| Formula | Space group | Method | Density [g/cm³] | Energy above competing phases [meV/atom] | Cohesive energy [eV/atom] | States at Fermi level [per eV per atom] |
|---|---|---|---|---|---|---|
| Mn2Sc7S10 | C2/m | r²SCAN | 3.53 | 46 | 5.31 | 0.39 |
| Gd2KN2 | No. 139 | r²SCAN | 5.73 | 306 | 4.81 | 0.22 |